Task: estimate the DFT-PBEsol result for CrMo2Ru6Si3 (Immm, no. 71).
Answer: density 9.774 g/cm³, mean distance to the nearest neighbour 2.522 Å, lattice constant a 4.254 Å, lattice constant b 5.788 Å, lattice constant c 12.90 Å and mean distance from the Ru site to its 14 nearest neighbours 2.755 Å

Q: What does DFT-r2SCAN give for ScMoN3 (Ama2, no. 40)?
A: The density is 4.643 g/cm³, the mean distance to the nearest neighbour is 1.898 Å, the lattice constant a is 3.582 Å, the lattice constant b is 14.38 Å, the lattice constant c is 5.080 Å and the mean distance from the Sc site to its 6 nearest neighbours is 2.261 Å.

Task: estimate the DFT-r2SCAN result for cubic double perovskite Pb2ScNbO6.
Answer: density 8.008 g/cm³, mean distance to the nearest neighbour 2.172 Å, lattice constant a 8.132 Å and mean distance from the Sc site to its 6 nearest neighbours 2.083 Å

Q: What does DFT-r2SCAN give for Fe3Ir4Ga (P4/mmm)?
A: The density is 15.32 g/cm³, the mean distance to the nearest neighbour is 2.606 Å, the lattice constant a is 4.255 Å, the lattice constant c is 6.023 Å and the mean distance from the Ir site to its 14 nearest neighbours is 2.779 Å.

Task: estimate the r2SCAN+D3(BJ) result for WTiS2Se2 (P3m1, no. 156).
Answer: density 6.340 g/cm³, mean distance to the nearest neighbour 2.456 Å, lattice constant a 3.308 Å, lattice constant c 12.54 Å and mean distance from the Ti site to its 6 nearest neighbours 2.473 Å

Task: estimate the DFT-r2SCAN result for K2H2I3Br (P3m1, no. 156).
Answer: density 2.580 g/cm³, mean distance to the nearest neighbour 2.234 Å, lattice constant a 5.370 Å, lattice constant c 13.94 Å, mean distance from Br to its nearest neighbour 1.642 Å and mean distance from I to its nearest neighbour 1.930 Å

Task: estimate the DFT-r2SCAN result for Na2InScSeS3 (Pm, no. 6).
Answer: density 3.706 g/cm³, mean distance to the nearest neighbour 2.689 Å, lattice constant a 6.657 Å, lattice constant b 3.830 Å, lattice constant c 7.064 Å and β of the conventional cell 108.6 °

Task: estimate the DFT-r2SCAN result for CaRuCu2 (R3m, no. 160).
Answer: density 5.913 g/cm³, mean distance to the nearest neighbour 2.523 Å, lattice constant a 4.200 Å, lattice constant c 14.79 Å and mean distance from the Ru site to its 7 nearest neighbours 2.510 Å

Task: estimate the DFT-r2SCAN result for In3Ga3As2P4 (Pmm2).
Answer: density 4.821 g/cm³, mean distance to the nearest neighbour 2.463 Å, lattice constant a 4.054 Å, lattice constant b 4.054 Å, lattice constant c 17.34 Å and mean distance from the P site to its 4 nearest neighbours 2.473 Å

Q: What does DFT-r2SCAN give for Ta3Nb5Pt2 (Amm2, no. 38)?
A: The density is 13.33 g/cm³, the mean distance to the nearest neighbour is 2.776 Å, the lattice constant a is 3.531 Å, the lattice constant b is 4.382 Å, the lattice constant c is 22.50 Å and the mean distance from Ta to its 14 nearest neighbours is 3.047 Å.

Task: estimate the DFT-r2SCAN result for MgRuIrGa (F-43m, no. 216).
Answer: density 11.45 g/cm³, mean distance to the nearest neighbour 2.632 Å, lattice constant a 6.079 Å and mean distance from the Ga site to its 8 nearest neighbours 2.632 Å

Q: What does DFT-r2SCAN give for half-Heusler TiIrAs (F-43m, no. 216) (under biaxial strain of +1% in the (001) plane)?
A: The density is 10.08 g/cm³, the mean distance to the nearest neighbour is 2.564 Å, the shortest distance from As to its first shell of neighbours is 2.564 Å, the longest distance from As to its first shell of neighbours is 2.564 Å and the strain normal to the (001) plane is -1.155 %.

Q: What does DFT-PBEsol give for Pt4Rh6LiAu (I4/mmm, no. 139)?
A: The density is 15.64 g/cm³, the mean distance to the nearest neighbour is 2.702 Å, the lattice constant a is 3.834 Å, the lattice constant c is 23.13 Å and the mean distance from the Rh site to its 12 nearest neighbours is 2.716 Å.

Q: What does DFT-r2SCAN give for CaCd2ZnSe4 (R3m, no. 160)?
A: The density is 4.670 g/cm³, the mean distance to the nearest neighbour is 2.600 Å, the lattice constant a is 4.304 Å, the lattice constant c is 42.97 Å and the mean distance from the Ca site to its 4 nearest neighbours is 2.783 Å.

Task: estimate the DFT-r2SCAN result for ZnHfS3 (R-3c, no. 167).
Answer: density 5.410 g/cm³, mean distance to the nearest neighbour 2.320 Å, lattice constant a 6.405 Å, lattice constant c 17.63 Å and mean distance from S to its 4 nearest neighbours 2.734 Å

Q: What does DFT-r2SCAN give for NiAg3 (I4/mmm)?
A: The density is 10.25 g/cm³, the mean distance to the nearest neighbour is 2.789 Å, the lattice constant a is 3.982 Å, the lattice constant c is 7.814 Å and the mean distance from the Ag site to its 12 nearest neighbours is 2.798 Å.